Within HSE06 ΔSCF on r2SCAN+rVV10 geometries, a C atom (in C2H5O; bonded to 2 H, O and C) of reacted Si(OEt)4 (split into C6H15O3Si (on Hf and O) and C2H5O (on Hf)) on fluorine-terminated m-HfO2(001) with a bridging F density of 7.6 nm⁻² (at a coverage of 0.95/nm²) (remark: its lab check passed, but had no case like this; one of several forms of this termination; the surface is metastable, as it has a lower form; other products may be lower) is found to have a BE(C 1s) relative to E_vac of the surface prior to adsorption (single-line experimental calibration) of 291.53 eV.
Within HSE06 ΔSCF on r2SCAN+rVV10 geometries, a C atom (bonded to 3 H and Pt; C-Pt 1.99 Å) of intact adsorbed Pt(MeCp)Me3 on bare β-Si3N4(0001) (coverage 0.67 per nm²) (remark: its lab check passed, but had no case like this; the surface is metastable, as it has a lower form; partly dissociated, with a bond stretched by over 18%; at best metastable, as a reacted form is lower) is found to have a BE(C 1s) relative to E_vac of the surface prior to adsorption (single-line experimental calibration) of 290.98 eV.